First-principles data

[HSE06-D3//r2SCAN+rVV10] pyridine adsorbed on α-cristobalite SiO2(101) with 4.9 NH2 per nm², coverage 0.61 per nm², intact (remark: not checked against measurements; the surface is metastable, as it has a lower form): adsorption energy, defined as E(adsorbate/surface) − E(surface) − E(free adsorbate) = -0.59 eV
[ωB97M-V//r2SCAN+rVV10] SiMe2(NMe2)2 adsorbed on chlorinated monoclinic HfO2(-111), with 2.3 terminal Cl and 6.9 bridging Cl per nm², coverage 0.76 per nm², intact (remark: not checked against measurements): adsorption energy, defined as E(adsorbate/surface) − E(surface) − E(free adsorbate) = -0.61 eV
[r2SCAN+rVV10] atomic N adsorbed on bare diamond(100), with symmetric dimers (2×1), coverage 0.99 per nm² (remark: this method missed its lab check): adsorption energy, defined as E(adsorbate/surface) − E(surface) − E(free adsorbate) = -3.90 eV, ΔE_ads relative to ½ N₂(g) = 0.89 eV
[ωB97M-V//r2SCAN+rVV10] CO2 adsorbed on bare GaAs(110), coverage 0.74 per nm², intact (remark: the same calculation in r2SCAN+rVV10 missed its lab check): adsorption energy, defined as E(adsorbate/surface) − E(surface) − E(free adsorbate) = -0.35 eV
[rev-vdW-DF2] Ru(cymene)(chd) adsorbed on Ru(10-15) precovered with 5.9 CO per nm², 1.69 nm² cell, chd: 1,3-cyclohexadiene, cymene: p-cymene (remark: this method missed its lab check on clean surfaces; an adsorbate's ring lies on the surface, and has nearly left its metal): energy of adsorption (negative = exothermic) = -4.26 eV, change in adsorption energy relative to the clean surface (positive = weaker binding) = 1.41 eV
[optB88-vdW//rev-vdW-DF2] IrCl(CO)₃ on O/Ir(111) at an O precoverage of 7.8 atoms/nm², 1.03 nm² cell (remark: the same calculation in rev-vdW-DF2 missed its lab check on clean surfaces): energy of adsorption (negative = exothermic) = -1.88 eV
[r2SCAN+rVV10] CoCp2 adsorbed on bare Al(111), coverage 0.91 per nm², intact (remark: this method missed its lab check): adsorption energy, defined as E(adsorbate/surface) − E(surface) − E(free adsorbate) = -0.72 eV
[ωB97M-V//r2SCAN+rVV10] AsH₃ bound to hydroxylated bixbyite-phase Y₂O₃(111), areal density of bridging OH 3.1/nm², coverage 0.52 per nm², intact (remark: not checked against measurements): adsorption energy, defined as E(adsorbate/surface) − E(surface) − E(free adsorbate) = -0.47 eV
[RPBE//rev-vdW-DF2] Zn(C2H5)2 adsorbed on Mo(110) precovered with 3.6 C2H5 per nm², 1.12 nm² cell (remark: the same calculation in rev-vdW-DF2 missed its lab check on clean surfaces; the layer rearranges into a higher form than its reference, and a lower one may exist; an adsorbed state may be short-lived): energy of adsorption (negative = exothermic) = 0.28 eV
[ωB97M-V//r2SCAN+rVV10] Zr(NEtMe)4 adsorbed on hydroxylated bixbyite In2O3(111), with 3.4 bridging OH per nm², coverage 0.56 per nm², intact (remark: not checked against measurements; at best metastable, as a reacted form is lower in r2SCAN+rVV10; a bond of the surface opens): adsorption energy, defined as E(adsorbate/surface) − E(surface) − E(free adsorbate) = -1.90 eV
[rev-vdW-DF2] N(CH₃)₃/D0_23-ZrAl₃(110) (Al-terminated) (remark: this method missed its lab check): energy of adsorption (negative = exothermic) = -1.15 eV, ΔE_form with CH₄, NH₃ and H₂ gases as the energy reference = 1.48 eV
[rev-vdW-DF2//r2SCAN+rVV10] Hf(NMe2)4 adsorbed on GaN(10-10), with one OH on each top Ga and one H on each top N, coverage 1.01 per nm², intact (remark: not checked against measurements; at best metastable, as a reacted form is lower in r2SCAN+rVV10): adsorption energy, defined as E(adsorbate/surface) − E(surface) − E(free adsorbate) = -1.18 eV
[optB88-vdW//rev-vdW-DF2] CH₄ on Si-terminated tetragonal MoSi₂(112) with 6.5 CH₃ nm⁻² preadsorbed, 1.24 nm² cell (remark: the same calculation in rev-vdW-DF2 missed its lab check on clean surfaces; the surface itself rearranges; the layer has a lower arrangement that the search missed; may include a further rebuilding of the surface): energy of adsorption (negative = exothermic) = -0.19 eV, change in adsorption energy relative to the clean surface (positive = weaker binding) = -0.01 eV
[r2SCAN+rVV10//rev-vdW-DF2] SiH3Cl adsorbed on Si-terminated C54-TiSi2(111) precovered with 8.8 Br per nm², 1.36 nm² cell (remark: the same calculation in rev-vdW-DF2 missed its lab check on clean surfaces; the surface itself rearranges; the layer rearranges into a lower form than its reference; the search may have missed a lower arrangement of the layer; may include a further rebuilding of the surface; the layer is metastable): energy of adsorption (negative = exothermic) = -0.31 eV
[RPBE//rev-vdW-DF2] Cl* on Si-terminated Mo₃Si(110) with C preadsorbed at a coverage of 8.9 nm⁻², 1.35 nm² cell (remark: the same calculation in rev-vdW-DF2 missed its lab check on clean surfaces; the surface itself rearranges; may include a further rebuilding of the surface): energy of adsorption (negative = exothermic) = -3.39 eV, change in adsorption energy relative to the clean surface (positive = weaker binding) = -0.52 eV
[r2SCAN+rVV10//rev-vdW-DF2] Al(CH3CH(CH2)CH3)3 adsorbed on Al/Sc-terminated Al3Sc(111) precovered with 5.4 I per nm², 2.03 nm² cell (remark: the same calculation in rev-vdW-DF2 missed its lab check on clean surfaces): energy of adsorption (negative = exothermic) = -0.81 eV